First-principles data

AgCuN<sub>2</sub>O<sub>2</sub>Sn<sub>2</sub> in Pm, No. 6
functional: r2SCAN
mean distance from the Sn site to its 4 nearest neighbours: 2.004 Å

Au<sub>2</sub>S<sub>3</sub>Sn in Cc, No. 9
functional: PBEsol
mean distance from the Sn site to its 4 nearest neighbours: 2.487 Å

Ge<sub>5</sub>Sn in P2<sub>1</sub>, No. 4
functional: PBEsol
mean distance from the Sn site to its 4 nearest neighbours: 2.667 Å

Si<sub>2</sub>Sn in C2/m, No. 12
functional: r2SCAN
mean distance from the Sn site to its 4 nearest neighbours: 2.643 Å

Ge4Sn in C2/m
functional: r2SCAN
mean distance from the Sn site to its 4 nearest neighbours: 2.629 Å

Cd3Sn2ZnO6 in C2
functional: PBEsol
mean distance from the Sn site to its 4 nearest neighbours: 2.215 Å

Hg<sub>2</sub>MgS<sub>4</sub>Sn in Cm, No. 8
functional: PBEsol
mean distance from the Sn site to its 4 nearest neighbours: 2.740 Å

HfO<sub>3</sub>Sn in P2<sub>1</sub>/m, No. 11
functional: r2SCAN
mean distance from the Sn site to its 4 nearest neighbours: 2.238 Å

Cu<sub>2</sub>MgSeSnTe<sub>3</sub> in Cm, No. 8
functional: r2SCAN
mean distance from the Sn site to its 4 nearest neighbours: 2.748 Å